Simulation summary

When a neutral vacancy on the Ga sublattice (v_{Ga}) (next to 4 Ga, 6 Ti and 2 V) in Ga₆VTi₅ (space group Immm) (36-atom supercell, referenced to the pure elements) is calculated with optPBE-vdW (remark: doubtful: it includes the strain energy of another functional's geometry), the defect formation energy is 2.07 eV. When a Nb dopant on a Zr site (NbZr) in a sheet of TiZrS₄ (1-in-6 replacement) is calculated with r²SCAN, the lattice constant a is 3.537 angstrom, the unit-cell edge length b is 6.123 angstrom, the vertical distance between the top and bottom atoms is 2.920 angstrom, the average distance from the impurity site to the 6 nearest atoms is 2.465 angstrom and the areal strain based on area per atom is -1.599 %.